Simulation summary

Crystal  Space group  Case  Theory  Remark  ³¹P Fermi contact hyperfine constant [MHz]  Axial hyperfine parameter b of phosphorus-31 (with A∥ = a + 2b) [MHz]
zinc-blende GaP  F-43m  vacancy of Ga next to a vacancy of P, charge -1, spin 1/2, about Cs symmetry, nucleus: P with 4 Ga at 2.33 to 2.38 Å, 2.33 Å from the atom with the most spin, mean of 2 alike  PBEsol on HSE06 geometries  this charge is never the stable one; the isotropic part lacks core polarization; in a test radical the isotropic part was over 25% off the all-electron value  18.0  9.03